{"formula": "CuN3", "sg": "I4_1/amd, tetragonal", "xc": "derived from a search for surface states (r²SCAN+rVV10)", "surface band gap as a percentage of the bulk gap at the semi-local level [%]": 94}
{"formula": "ZnInPTe", "sg": "R3m", "xc": "derived from a search for surface states (r²SCAN+rVV10)", "surface band gap as a percentage of the bulk gap at the semi-local level [%]": 97}
{"formula": "TlSbO3", "sg": "R-3, rhombohedral", "xc": "derived from a search for surface states (r²SCAN)", "surface band gap as a percentage of the bulk gap at the semi-local level [%]": 99}
{"formula": "Mg4Te3Se", "sg": "P-43m", "xc": "derived from a search for surface states (r²SCAN+rVV10)", "surface band gap as a percentage of the bulk gap at the semi-local level [%]": 96}